Computed values

formula  symmetry  functional  bulk elastic modulus [GPa]  measured
tetragonal Sn$_{7}$Ir$_{5}$  I4mm  r2SCAN  156  -
SrAs2S4  P1  r2SCAN  22  -
hexagonal GeO$_{2}$  -  r2SCAN  41  bulk modulus 39.1 GPa (α-quartz)
rhombohedral La$_{2}$SeF$_{4}$  R$\bar{3}$m  r2SCAN  99  -
TeBrCl  P21/c  r²SCAN+rVV10  12  -
orthorhombic GaTi$_{4}$C$_{2}$  Cmcm  r2SCAN  179  -
orthorhombic Y$_{3}$Si$_{4}$  Immm  r2SCAN  96  -
triclinic V$_{3}$FeZn$_{2}$O$_{11}$  P$\bar{1}$  r²SCAN+U  133  -
BiPdS  P213  r²SCAN+rVV10  97  -
Y5AuTe4  P-1  r2SCAN  56  -
rhombohedral AlZnPSe  R3m  r²SCAN+rVV10  79  -
tetragonal CdPd$_{5}$S  P4/mmm  r2SCAN  154  -
tetragonal CoFe$_{4}$Si  P4/mmm  r2SCAN  197  -
FePd9Ga2  P4/mmm  r2SCAN  179  -
cubic Cs$_{4}$SiTe$_{4}$  P$\bar{4}$3n  r²SCAN+rVV10  15  -
trigonal Sn$_{3}$Ca$_{9}$O$_{2}$  P$\bar{3}$m1  r²SCAN+rVV10  50  -
tetragonal Al$_{2}$Ru$_{2}$CaB  P4/mmm  r2SCAN  130  -
Ag2HgSnS4  Pmn21  r²SCAN+rVV10  59  -
cubic AlCdPd$_{2}$  Fm$\bar{3}$m  r2SCAN  149  -
HfTaGe  I4/mmm  r²SCAN+rVV10  171  -
cubic VNi$_{7}$Mg$_{24}$O$_{32}$  Pm$\bar{3}$m  r²SCAN+U  177  -
monoclinic Sn$_{2}$Ni$_{2}$Ba  C2/m  r²SCAN+rVV10  56  -
cubic Ga$_{2}$Fe$_{6}$B  Fm$\bar{3}$m  r2SCAN  152  -
tetragonal TaZr$_{4}$Ge$_{4}$  P4$_{1}$  r2SCAN  145  -